crystal & case & method & remark & result \\
\hline
the transition state of the gas-phase addition MoOCl3 + N2H4 → Mo(NH2NH)(OH)Cl3 & doublet path & ωB97X-D3(BJ) & - & imag. freq. (abs. value) 1744 cm⁻¹; overall charge on the first reactant's atoms by Hirshfeld (stockholder) partitioning -0.35 e; fragment spin population of reactant 1 0.98 \\
transition state of the gas-phase reaction Hf(CH3O)(MeCp)2(CH3) + Si(NH2)4 → Hf(CH3O)(MeCp)(CH3)(NH2) + Si(NH2)3(cyclo[C(CH3)CHCHCHCH]) & singlet path; second reactant: a molecular model of an amino group; surface modeled: silicon nitride & ωB97X-D3(BJ) & another of the model's groups binds in the highest saddle, which may lie too low & imag. freq. (abs. value) 20 cm⁻¹; additional inter-reactant Hf–N bond distance 2.41 Å; Hf-N Mayer bond order (extra bond between the reactants) 0.47; overall charge on the first reactant's atoms by Hirshfeld (stockholder) partitioning -0.05 e \\
the transition state of the gas-phase oxidative addition Pt(CH3)2(CO)2 + HI → PtH(CH3)2I(CO)2 & singlet path & ωB97X-D3(BJ) & - & imag. freq. (abs. value) 381 cm⁻¹; overall charge on the first reactant's atoms by Hirshfeld (stockholder) partitioning 0.14 e \\
saddle point for breaking the Zr-O bond of the Zr(OH)3-OZr(OH)3 cluster (ZrO2 model) by the OH⁻ anion in water & 3 further explicit waters, etchant at 1 mol/L, hydrolysis; at this point: Zr-O breaks & B3LYP-D4/C-PCM & - & unsigned wavenumber of the imaginary mode 72 cm⁻¹ \\
SiHCl3 + HBr → SiHBrCl2 + HCl protolysis transition state in the gas phase & on the S = 0 spin surface & ωB97X-D3(BJ) & - & imag. freq. (abs. value) 414 cm⁻¹; overall charge on the first reactant's atoms by Hirshfeld (stockholder) partitioning 0.06 e \\
the first transition state in the aqueous cleavage of the Ge-O bond of GeH2(GeH3)-OH (a cluster model of germanium) by HF & 3 further explicit waters, etchant at 1 mol/L, associative path; at this point: Ge-F forms and 4 H transfers & B3LYP-D4/C-PCM & - & unsigned wavenumber of the imaginary mode 386 cm⁻¹ \\
saddle point for breaking the Sn-O bond of the Sn(OH)2F-OSn(OH)3 cluster (SnO2 model) by the OH⁻ anion in water & 3 further explicit waters, etchant at 1 mol/L, hydrolysis; at this point: Sn-O breaks & B3LYP-D4/C-PCM & - & unsigned wavenumber of the imaginary mode 58 cm⁻¹ \\
first-order saddle point along the gas-phase silylation pathway from Ti(CH3)Cl3 + Si2Cl6 to Ti(SiCl3)(CH3)Cl2 + SiCl4 & on the S = 0 spin surface & ωB97X-D3(BJ) & - & imag. freq. (abs. value) 150 cm⁻¹; additional inter-reactant Ti–Cl bond distance 2.50 Å; Ti-Cl Mayer bond order (extra bond between the reactants) 0.51; overall charge on the first reactant's atoms by Hirshfeld (stockholder) partitioning -0.02 e \\
TS for the homogeneous vapor-phase exchange of ligands that converts ReCl5 and Zn(C2H5)2 into Re(C2H5)Cl4 and Zn(C2H5)Cl & reaction in the triplet state & ωB97X-V & - & imag. freq. (abs. value) 59 cm⁻¹; overall charge on the first reactant's atoms by Hirshfeld (stockholder) partitioning 0.07 e; fragment spin population of reactant 1 1.99 \\
the transition state of the gas-phase protolysis WCl2I3 + HI → WClI4 + HCl & doublet path & ωB97X-D3(BJ) & - & imag. freq. (abs. value) 608 cm⁻¹; overall charge on the first reactant's atoms by Hirshfeld (stockholder) partitioning -0.07 e; fragment spin population of reactant 1 0.98 \\
AlH(CH3)(OH) + H2O → AlH(OH)2 + CH4 protolysis transition state in the gas phase & on the S = 0 spin surface & ωB97X-D3(BJ) & - & imag. freq. (abs. value) 1285 cm⁻¹; additional inter-reactant Al–H bond distance 1.80 Å; Al-H Mayer bond order (extra bond between the reactants) 0.15; overall charge on the first reactant's atoms by Hirshfeld (stockholder) partitioning -0.04 e \\
the transition state of the gas-phase silylation Sn(CH3)4 + Si2H6 → Sn(SiH3)(CH3)3 + SiH3CH3 & singlet path & ωB97X-D3(BJ) & - & imag. freq. (abs. value) 271 cm⁻¹; additional inter-reactant Sn–Si bond distance 2.90 Å; Sn-Si Mayer bond order (extra bond between the reactants) 0.25; overall charge on the first reactant's atoms by Hirshfeld (stockholder) partitioning 0.29 e \\